cyclo[C(CH₃)N(CH₃)SiN(CH₃)]* on NiSi(010), mixed Ni/Si termination, indexed with b < a < c
functional: rev-vdW-DF2
longest C-N bond length in the adsorbate: 1.53 Å
longest N-Si bond length in the adsorbate: 2.02 Å